{"formula": "hexagonal Zn", "sg": "P63/mmc, #194", "case": "cleavage along the (0001) plane, bulk interplanar distance at the cut d = 2.46 Å", "xc": "r2SCAN+rVV10 on r2SCAN geometries", "remark": "not checked against measurements", "relaxed W_sep (1×1 cell, total for the two surfaces) [J/m²]": 1.12, "rigid decohesion energy (sum over both surfaces, no relaxation) [J/m²]": 1.167, "maximum traction under rigid separation (estimated at the r2SCAN peak-traction opening) [GPa]": 5.46}
{"formula": "hexagonal Co", "sg": "P63/mmc, #194", "case": "(0001) cleavage with H occupying interstitial sites on the fracture plane, H areal density 38.25 nm⁻², i.e. 2 per 2D primitive cell, uncharged cell, interlayer spacing 1.98 Å at the cut", "xc": "RPBE on rescaled PBEsol geometries", "remark": "not checked against measurements", "energy per unit cross-sectional area to cleave into two relaxed surfaces [J/m²]": 0.361}
{"formula": "cubic NiAl", "sg": "Pm-3m, #221", "case": "cleavage along the (310) plane, nickel and aluminum in the top layer of each fracture surface, split between planes spaced 0.90 Å apart", "xc": "DFT (r2SCAN)", "remark": "not checked against measurements; r2SCAN probably overstates the clean faces' magnetism", "relaxed W_sep (1×1 cell, total for the two surfaces) [J/m²]": 4.74, "rigid decohesion energy (sum over both surfaces, no relaxation) [J/m²]": 4.99, "σ_max of the rigid traction–separation curve [GPa]": 28.5, "opening displacement at peak traction [angstrom]": 0.67, "unrelaxed work of separation per bond broken [eV]": 0.40}
{"formula": "TaAl3", "sg": "I4/mmm", "case": "cleavage on the (110) plane, D022 structure, cut between atomic planes 1.36 Å apart, with Al outermost on one side and Ta and Al on the other", "xc": "r2SCAN+rVV10 on r2SCAN geometries", "remark": "not checked against measurements", "relaxed W_sep (1×1 cell, total for the two surfaces) [J/m²]": 3.86, "rigid decohesion energy (sum over both surfaces, no relaxation) [J/m²]": 4.96, "maximum traction under rigid separation (estimated at the r2SCAN peak-traction opening) [GPa]": 33.1}
{"formula": "cubic Cu", "sg": "Fm-3m, #225", "case": "cleavage along the (211) plane, bulk interplanar distance at the cut d = 0.73 Å", "xc": "r2SCAN+rVV10 on r2SCAN geometries", "remark": "not checked against measurements", "relaxed W_sep (1×1 cell, total for the two surfaces) [J/m²]": 4.19, "rigid decohesion energy (sum over both surfaces, no relaxation) [J/m²]": 4.30, "maximum traction under rigid separation (estimated at the r2SCAN peak-traction opening) [GPa]": 24.2}
{"formula": "Ru", "sg": "P63/mmc", "case": "cleavage through a sheet of S on Ru sites in the (0001) plane, 3.95 S per nm² or 1 per 4 primitive cells of the plane, neutral cell, cut between atomic planes 2.13 Å apart", "xc": "r2SCAN+rVV10 on r2SCAN geometries", "remark": "not checked against measurements", "energy per unit cross-sectional area to cleave into two relaxed surfaces [J/m²]": 4.98}
{"formula": "Al", "sg": "Fm-3m", "case": "cleavage through a sheet of Si on Al sites in the (111) plane, 3.63 Si per nm² or 1 per 4 primitive cells of the plane, neutral cell, cut between atomic planes 2.30 Å apart", "xc": "RPBE on rescaled r2SCAN geometries", "remark": "not checked against measurements", "energy per unit cross-sectional area to cleave into two relaxed surfaces [J/m²]": 1.456}
{"formula": "cubic RuAl", "sg": "Pm-3m, #221", "case": "cleavage along the (111) plane, stepped cleavage surface, 4.22 Å × 7.30 Å surface cell", "xc": "r2SCAN+rVV10 on r2SCAN geometries", "remark": "not checked against measurements; r2SCAN probably overstates the clean faces' magnetism", "ideal work of separation to form two relaxed surfaces in the most favorable configuration found with r2SCAN [J/m²]": 6.25}